Computed values

AlTaO4 (C2/c), (010) surface, 15.0 Å film; DFT (PBEsol); surface energy per unit area 1.85 J/m^2
orthorhombic NbTa2N3(010) slab (Amm2, #38), film thickness 7.3 Å; r2SCAN meta-GGA (remark: doubtful: it includes the strain energy of another functional's geometry); surface energy per unit area 3.36 J/m^2
orthorhombic titanium orthosilicate(010) slab (Cmmm, #65), film thickness 12.7 Å; MACE-MPA-0 (machine-learned potential); surface energy per unit area 0.68 J/m^2
rhombohedral Al2In3AsSb4(11-20) slab (R3m, #160), film thickness 6.7 Å; r2SCAN meta-GGA (remark: doubtful: it includes the strain energy of another functional's geometry); surface energy per unit area 0.50 J/m^2
rock-salt silver(I) chloride(001) slab (Fm-3m, #225), film thickness 14.0 Å; DFT (PBEsol); surface energy per unit area 0.27 J/m^2
rhombohedral IGZO(11-20) slab (R3m, #160), film thickness 6.6 Å; revPBE+D3(BJ) (remark: doubtful: it includes the strain energy of another functional's geometry); surface energy per unit area 1.35 J/m^2
pyrite palladium diselenide(100) slab, film thickness 6.2 Å; DFT (PBEsol); surface energy per unit area 0.33 J/m^2
hexagonal sodium nitride(11-20) slab (P6/mmm, #191), film thickness 6.6 Å; DFT (PBEsol); surface energy per unit area 0.42 J/m^2
zircon-type thorium germanate(110) slab, film thickness 12.8 Å; r2SCAN meta-GGA; surface energy per unit area 1.19 J/m^2
trigonal Ta2CN(11-20) slab (P3m1, #156), film thickness 8.1 Å; DFT (PBEsol); surface energy per unit area 1.82 J/m^2
monoclinic NbHf5N6(100) slab (C2/m, #12), film thickness 4.7 Å; SevenNet-0 (machine-learned potential); surface energy per unit area 2.37 J/m^2
tetragonal Re2B(101) slab (I4/mcm, #140), film thickness 3.5 Å; PET-OMAD-S (machine-learned potential); surface energy per unit area 3.37 J/m^2
trigonal AlGa2AsSb2(11-20) slab (P3m1, #156), film thickness 6.4 Å; PET-OMAD-S (machine-learned potential); surface energy per unit area 0.56 J/m^2
La3Mg (Pm-3m), (111) surface, 14.5 Å film; MACE-MPA-0 (machine-learned potential); surface energy per unit area 0.62 J/m^2
rhombohedral AlIn4P2As3(11-20) slab (R3m, #160), film thickness 8.5 Å; PET-OMat-S (machine-learned potential); surface energy per unit area 0.47 J/m^2
Zn4S3Se (Cm), (010) surface, 7.8 Å film; r2SCAN+rVV10 (remark: doubtful: it includes the strain energy of another functional's geometry); surface energy per unit area 0.61 J/m^2